ThRu4P12 (Im-3): theory against experiment

Lattice constant a
- calculated, r²SCAN: 8.074 Å
- measured: 8.046 Å (filled skutterudite)